Compound & Space group & System & Method & Density of states N(E) averaged over approximately E_F ± 0.4 eV [states/eV per atom] \\
\hline
Ir2NiCu2Al3 & Cmm2 & Pt substituting for Ni, 1 in 4 & r2SCAN & 0.441 \\
Sc2Ti2N3 & P-1 & - & r²SCAN+D3(BJ)-ATM & 0.394 \\
SnGe3Si10 & R3m & P_Si (site 7 of 10), 1 out of 30 & GFN1-xTB (tight binding) & 0.173 \\
GeSi8C & R3m & Ga_Si (site 1 of 8), 1 out of 32 & HSE12s & 0.070 \\
SrRhCoSi2 & I-4m2 & neutral Rh_Co, cell size N_atoms = 25 & r²SCAN+rVV10 & 0.360 \\
MgCu2SnTe4 & P-42m & neutral V_Sn, cell size N_atoms = 32 & HSE06 & 0.376 \\
La12Y3Sc & P4/mmm & - & r2SCAN & 1.429 \\
Y2Hf3Zn2 & R3m & In_Zn (next to 4 Hf, 4 Y and 3 Zn), 1 out of 8 & optB88-vdW & 0.748 \\